silver(I) fluoride [P63/mmc] was studied in HSE06, where its calculated band gap equals 1.5 eV. In the lab, AgF (rocksalt, Fm-3m) shows a band gap of 2.8 eV (indirect).
Within r2SCAN, lithium chromate [Pmn21] is found to have a net magnetic moment of 0.0 μB per atom.